First-principles data

We ran r2SCAN+rVV10 on antipolar orthorhombic Pbca Hf0.5Zr0.5O2 with a magnesium cation fraction of 3.12% and a compensating oxygen-vacancy concentration of 1.56% of O sites (in-plane lattice fixed to the polar phase's (001) plane at +1% biaxial strain, most stable orientation of this phase, one Zr16Hf15MgO63 special quasirandom structure) and found that its volume per cation is 33.54 Å³ and its mean biaxial stress (tension positive) is 2.9 GPa.